With HSE06, we obtain for ordered Al0.5In0.5B2 in Pmmm ((1,1) superlattice) an energy of formation of 0.4 eV/atom. Calculations on tetragonal Mo2B in I4/mcm with RPA@r²SCAN yield an energy of formation of -0.3 eV/atom. When it is measured, the formation enthalpy is -106.8 kJ/mol (tetragonal). With HSE06, we obtain for Ba3PtAu8 in R-3m an energy of formation of -0.5 eV/atom. Calculations on InNi2Cu2Sb in Imm2 ((1,1) superlattice) with vdW-DF-cx yield an energy of formation of 0.1 eV/atom. With MACE-MPA-0 (machine-learned potential), we obtain for ε-Fe3N an energy of formation of -0.1 eV/atom. Calculations on Ba3STeSe in P2/m ((1,1) superlattice) with PBEsol yield an energy of formation of -1.9 eV/atom. With r2SCAN, we obtain for ordered Sn0.5Ge0.5Se0.25S0.25Te0.5 in Pc ((2,2) superlattice) an energy of formation of -0.2 eV/atom.